Relaxed structures from a DFT study of GeTe (R3m); polar rhombohedral structure, in compression along [0001]

They can include metastable forms, forms that only their symmetry keeps from distorting, and reference structures, such as a clean host or a free molecule. Many lattices were held, and may come from another functional.

The crystal (GeTe), relaxed in r2SCAN with its compressive strain held at 0.8% and its other strains free:
{"group": "R3m", "cell": {"a": 4.194, "c": 10.962}, "sites": [["Ge", "3a", 0, 0, 0.7674], ["Te", "3a", 0, 0, 0.2326]]}

The crystal (GeTe), relaxed in r2SCAN with its compressive strain held at 2% and its other strains free:
{"group": "R3m", "cell": {"a": 4.202, "c": 10.83}, "sites": [["Ge", "3a", 0, 0, 0.2334], ["Te", "3a", 0, 0, 0.7666]]}

The crystal (GeTe), relaxed in r2SCAN with its compressive strain held at 4% and its other strains free:
{"group": "R3m", "cell": {"a": 4.217, "c": 10.609}, "sites": [["Ge", "3a", 0, 0, 0.2347], ["Te", "3a", 0, 0, 0.7653]]}

The crystal (GeTe), relaxed in r2SCAN with its compressive strain held at 6% and its other strains free:
{"group": "R3m", "cell": {"a": 4.234, "c": 10.388}, "sites": [["Ge", "3a", 0, 0, 0.7639], ["Te", "3a", 0, 0, 0.2361]]}

The crystal (GeTe), relaxed in r2SCAN with its compressive strain held at 8% and its other strains free:
{"group": "R3m", "cell": {"a": 4.253, "c": 10.167}, "sites": [["Ge", "3a", 0, 0, 0.2377], ["Te", "3a", 0, 0, 0.7623]]}

The crystal (GeTe), relaxed in r2SCAN with its compressive strain held at 10% and its other strains free:
{"group": "R3m", "cell": {"a": 4.275, "c": 9.946}, "sites": [["Ge", "3a", 0, 0, 0.2394], ["Te", "3a", 0, 0, 0.7606]]}

The crystal (GeTe), relaxed in r2SCAN with its compressive strain held at 12% and its other strains free:
{"group": "R3m", "cell": {"a": 4.3, "c": 9.725}, "sites": [["Ge", "3a", 0, 0, 0.2415], ["Te", "3a", 0, 0, 0.7585]]}

The crystal (GeTe), relaxed in r2SCAN with its compressive strain held at 14% and its other strains free:
{"group": "R3m", "cell": {"a": 4.326, "c": 9.504}, "sites": [["Ge", "3a", 0, 0, 0.2463], ["Te", "3a", 0, 0, 0.7537]]}

The crystal (GeTe), relaxed in r2SCAN with its compressive strain held at 16% and its other strains free:
{"group": "R3m", "cell": {"a": 4.361, "c": 9.283}, "sites": [["Ge", "3a", 0, 0, 0.2494], ["Te", "3a", 0, 0, 0.7506]]}

The crystal (GeTe), relaxed in r2SCAN with its compressive strain held at 18% and its other strains free:
{"group": "R-3m", "cell": {"a": 4.4, "c": 9.062}, "sites": [["Ge", "3a", 0, 0, 0], ["Te", "3b", 0, 0, 0.5]]}

The crystal (GeTe), relaxed in r2SCAN with its compressive strain held at 20% and its other strains free:
{"group": "R3m", "cell": {"a": 4.439, "c": 8.84}, "sites": [["Ge", "3a", 0, 0, 0.25], ["Te", "3a", 0, 0, 0.75]]}

The crystal (GeTe), relaxed in r2SCAN with its compressive strain held at 22% and its other strains free:
{"group": "R3m", "cell": {"a": 4.479, "c": 8.619}, "sites": [["Ge", "3a", 0, 0, 0.2499], ["Te", "3a", 0, 0, 0.7501]]}

The crystal (GeTe), relaxed in r2SCAN with its compressive strain held at 24% and its other strains free:
{"group": "R3m", "cell": {"a": 4.519, "c": 8.398}, "sites": [["Ge", "3a", 0, 0, 0.2502], ["Te", "3a", 0, 0, 0.7498]]}

The crystal (GeTe), relaxed in r2SCAN with its compressive strain held at 26% and its other strains free:
{"group": "R3m", "cell": {"a": 4.557, "c": 8.177}, "sites": [["Ge", "3a", 0, 0, 0.2505], ["Te", "3a", 0, 0, 0.7495]]}

The crystal (GeTe), relaxed in r2SCAN with its compressive strain held at 28% and its other strains free:
{"group": "R-3m", "cell": {"a": 4.6, "c": 7.956}, "sites": [["Ge", "3a", 0, 0, 0], ["Te", "3b", 0, 0, 0.5]]}

The crystal (GeTe), relaxed in r2SCAN with its compressive strain held at 30% and its other strains free:
{"group": "R3m", "cell": {"a": 4.645, "c": 7.735}, "sites": [["Ge", "3a", 0, 0, 0.2498], ["Te", "3a", 0, 0, 0.7502]]}

The crystal (GeTe), relaxed in PBEsol with its compressive strain held at 0.8% and its other strains free:
{"group": "R3m", "cell": {"a": 4.172, "c": 10.36}, "sites": [["Ge", "3a", 0, 0, 0.7604], ["Te", "3a", 0, 0, 0.2396]]}

The crystal (GeTe), relaxed in PBEsol with its compressive strain held at 2% and its other strains free:
{"group": "R3m", "cell": {"a": 4.182, "c": 10.235}, "sites": [["Ge", "3a", 0, 0, 0.2407], ["Te", "3a", 0, 0, 0.7593]]}

The crystal (GeTe), relaxed in PBEsol with its compressive strain held at 4% and its other strains free:
{"group": "R3m", "cell": {"a": 4.203, "c": 10.026}, "sites": [["Ge", "3a", 0, 0, 0.2427], ["Te", "3a", 0, 0, 0.7573]]}

The crystal (GeTe), relaxed in PBEsol with its compressive strain held at 6% and its other strains free:
{"group": "R3m", "cell": {"a": 4.227, "c": 9.817}, "sites": [["Ge", "3a", 0, 0, 0.2457], ["Te", "3a", 0, 0, 0.7543]]}

The crystal (GeTe), relaxed in PBEsol with its compressive strain held at 8% and its other strains free:
{"group": "R-3m", "cell": {"a": 4.255, "c": 9.608}, "sites": [["Ge", "3a", 0, 0, 0], ["Te", "3b", 0, 0, 0.5]]}

The crystal (GeTe), relaxed in PBEsol with its compressive strain held at 10% and its other strains free:
{"group": "R3m", "cell": {"a": 4.287, "c": 9.399}, "sites": [["Ge", "3a", 0, 0, 0.2498], ["Te", "3a", 0, 0, 0.7502]]}

The crystal (GeTe), relaxed in PBEsol with its compressive strain held at 12% and its other strains free:
{"group": "R-3m", "cell": {"a": 4.323, "c": 9.19}, "sites": [["Ge", "3a", 0, 0, 0], ["Te", "3b", 0, 0, 0.5]]}

The crystal (GeTe), relaxed in PBEsol with its compressive strain held at 11% and its other strains free:
{"group": "R-3m", "cell": {"a": 4.304, "c": 9.295}, "sites": [["Ge", "3a", 0, 0, 0], ["Te", "3b", 0, 0, 0.5]]}

The crystal (GeTe), relaxed in PBEsol with its compressive strain held at 14% and its other strains free:
{"group": "R-3m", "cell": {"a": 4.362, "c": 8.981}, "sites": [["Ge", "3a", 0, 0, 0], ["Te", "3b", 0, 0, 0.5]]}

The crystal (GeTe), relaxed in PBEsol with its compressive strain held at 16% and its other strains free:
{"group": "R-3m", "cell": {"a": 4.4, "c": 8.773}, "sites": [["Ge", "3b", 0, 0, 0.5], ["Te", "3a", 0, 0, 0]]}

The crystal (GeTe), relaxed in PBEsol with its compressive strain held at 18% and its other strains free:
{"group": "R-3m", "cell": {"a": 4.436, "c": 8.564}, "sites": [["Ge", "3a", 0, 0, 0], ["Te", "3b", 0, 0, 0.5]]}

The crystal (GeTe), relaxed in PBEsol with its compressive strain held at 20% and its other strains free:
{"group": "R-3m", "cell": {"a": 4.474, "c": 8.355}, "sites": [["Ge", "3b", 0, 0, 0.5], ["Te", "3a", 0, 0, 0]]}

The crystal (GeTe), relaxed in PBEsol with its compressive strain held at 22% and its other strains free:
{"group": "R-3m", "cell": {"a": 4.511, "c": 8.146}, "sites": [["Ge", "3a", 0, 0, 0], ["Te", "3b", 0, 0, 0.5]]}

The crystal (GeTe), relaxed in PBEsol with its compressive strain held at 24% and its other strains free:
{"group": "R3m", "cell": {"a": 4.55, "c": 7.937}, "sites": [["Ge", "3a", 0, 0, 0.25], ["Te", "3a", 0, 0, 0.75]]}

The crystal (GeTe), relaxed in PBEsol with its compressive strain held at 26% and its other strains free:
{"group": "R3m", "cell": {"a": 4.59, "c": 7.728}, "sites": [["Ge", "3a", 0, 0, 0.2499], ["Te", "3a", 0, 0, 0.7501]]}

The crystal (GeTe), relaxed in PBEsol with its compressive strain held at 28% and its other strains free:
{"group": "R3m", "cell": {"a": 4.633, "c": 7.519}, "sites": [["Ge", "3a", 0, 0, 0.2499], ["Te", "3a", 0, 0, 0.7501]]}

The crystal (GeTe), relaxed in PBEsol with its compressive strain held at 30% and its other strains free:
{"group": "R-3m", "cell": {"a": 4.682, "c": 7.311}, "sites": [["Ge", "3a", 0, 0, 0], ["Te", "3b", 0, 0, 0.5]]}

The crystal (GeTe), relaxed in RPBE with its compressive strain held at 0.8% and its other strains free:
{"group": "R3m", "cell": {"a": 4.266, "c": 11.259}, "sites": [["Ge", "3a", 0, 0, 0.7684], ["Te", "3a", 0, 0, 0.2316]]}

The crystal (GeTe), relaxed in RPBE with its compressive strain held at 2% and its other strains free:
{"group": "R3m", "cell": {"a": 4.273, "c": 11.123}, "sites": [["Ge", "3a", 0, 0, 0.2324], ["Te", "3a", 0, 0, 0.7676]]}

The crystal (GeTe), relaxed in RPBE with its compressive strain held at 4% and its other strains free:
{"group": "R3m", "cell": {"a": 4.286, "c": 10.896}, "sites": [["Ge", "3a", 0, 0, 0.7661], ["Te", "3a", 0, 0, 0.2339]]}

The crystal (GeTe), relaxed in RPBE with its compressive strain held at 6% and its other strains free:
{"group": "R3m", "cell": {"a": 4.302, "c": 10.669}, "sites": [["Ge", "3a", 0, 0, 0.2354], ["Te", "3a", 0, 0, 0.7646]]}

The crystal (GeTe), relaxed in RPBE with its compressive strain held at 8% and its other strains free:
{"group": "R3m", "cell": {"a": 4.318, "c": 10.442}, "sites": [["Ge", "3a", 0, 0, 0.237], ["Te", "3a", 0, 0, 0.763]]}

The crystal (GeTe), relaxed in RPBE with its compressive strain held at 10% and its other strains free:
{"group": "R3m", "cell": {"a": 4.339, "c": 10.215}, "sites": [["Ge", "3a", 0, 0, 0.2388], ["Te", "3a", 0, 0, 0.7612]]}

The crystal (GeTe), relaxed in RPBE with its compressive strain held at 12% and its other strains free:
{"group": "R3m", "cell": {"a": 4.363, "c": 9.988}, "sites": [["Ge", "3a", 0, 0, 0.2409], ["Te", "3a", 0, 0, 0.7591]]}

The crystal (GeTe), relaxed in RPBE with its compressive strain held at 14% and its other strains free:
{"group": "R3m", "cell": {"a": 4.39, "c": 9.761}, "sites": [["Ge", "3a", 0, 0, 0.2442], ["Te", "3a", 0, 0, 0.7558]]}

The crystal (GeTe), relaxed in RPBE with its compressive strain held at 16% and its other strains free:
{"group": "R3m", "cell": {"a": 4.419, "c": 9.534}, "sites": [["Ge", "3a", 0, 0, 0.2492], ["Te", "3a", 0, 0, 0.7508]]}

The crystal (GeTe), relaxed in RPBE with its compressive strain held at 18% and its other strains free:
{"group": "R3m", "cell": {"a": 4.459, "c": 9.307}, "sites": [["Ge", "3a", 0, 0, 0.2502], ["Te", "3a", 0, 0, 0.7498]]}

The crystal (GeTe), relaxed in RPBE with its compressive strain held at 20% and its other strains free:
{"group": "R3m", "cell": {"a": 4.498, "c": 9.08}, "sites": [["Ge", "3a", 0, 0, 0.2498], ["Te", "3a", 0, 0, 0.7502]]}

The crystal (GeTe), relaxed in RPBE with its compressive strain held at 22% and its other strains free:
{"group": "R3m", "cell": {"a": 4.54, "c": 8.853}, "sites": [["Ge", "3a", 0, 0, 0.2501], ["Te", "3a", 0, 0, 0.7499]]}

The crystal (GeTe), relaxed in RPBE with its compressive strain held at 24% and its other strains free:
{"group": "R-3m", "cell": {"a": 4.58, "c": 8.626}, "sites": [["Ge", "3a", 0, 0, 0], ["Te", "3b", 0, 0, 0.5]]}

The crystal (GeTe), relaxed in RPBE with its compressive strain held at 26% and its other strains free:
{"group": "R-3m", "cell": {"a": 4.621, "c": 8.399}, "sites": [["Ge", "3a", 0, 0, 0], ["Te", "3b", 0, 0, 0.5]]}

The crystal (GeTe), relaxed in RPBE with its compressive strain held at 28% and its other strains free:
{"group": "R-3m", "cell": {"a": 4.661, "c": 8.172}, "sites": [["Ge", "3a", 0, 0, 0], ["Te", "3b", 0, 0, 0.5]]}

The crystal (GeTe), relaxed in RPBE with its compressive strain held at 30% and its other strains free:
{"group": "R-3m", "cell": {"a": 4.706, "c": 7.945}, "sites": [["Ge", "3b", 0, 0, 0.5], ["Te", "3a", 0, 0, 0]]}
